DFT results

At the r²SCAN level, an AsCu3(11-21) slab (P6_3cm) (remark: perhaps lowered by a distortion) shows a specific surface energy of 0.65 J/m^2.
According to r²SCAN, an Al3IrZr2(10-14) slab (R-3m) has a specific surface energy of 2.09 J/m^2.